{"formula": "Pr₂MoB₂O₉", "sg": "P1̄", "case": "molybdenum self-interstitial (Moᵢ)", "xc": "HSE06", "remark": "4f levels left out", "(+1/0) CTL above the VBM [eV]": 2.88, "(+1/0) CTL below the CBM [eV]": 1.85, "(0/-1) CTL above the VBM [eV]": 4.05, "(0/-1) CTL below the CBM [eV]": 0.69, "(-1/-2) CTL above the VBM [eV]": 4.41, "(-1/-2) CTL below the CBM [eV]": 0.32}
{"formula": "Ge(SeO₃)₂", "sg": "Pa3̄", "case": "oxygen self-interstitial (Oᵢ)", "xc": "r2SCAN with HSE06 band edges", "(+2/+1) CTL above the VBM [eV]": 0.34, "(+2/+1) CTL below the CBM [eV]": 4.75, "(+1/0) CTL above the VBM [eV]": 1.45, "(+1/0) CTL below the CBM [eV]": 3.64, "(0/-2) CTL above the VBM [eV]": 3.60, "(0/-2) CTL below the CBM [eV]": 1.50}